Computed values

F_ad on free-standing ML 2H-WSe2
functional: HSE
remark: not checked against measurements
formation energy when neutral (from F2 gas): -0.40 eV